DFT results

orthorhombic SrTiO₃ (Amm2) by PBEsol => lattice constant a 3.889 Å, lattice constant b 5.510 Å, lattice constant c 5.515 Å
cotunnite-type BaH₂, lanthanum replacing barium, site fraction 1/8 by r2SCAN => substitution energy 0.6 eV
trigonal Sc₂InAl₃N₆ (P31m) by PBEsol => energy of formation -1.2 eV per atom
rhombohedral Bi, (0001) face, thickness t = 15.5 Å by PET-OMAD-S (machine-learned potential) => surface energy 0.3 J/m² [experimental value: Bi (phase not stated): mean surface energy 0.5 J/m² (513 K)]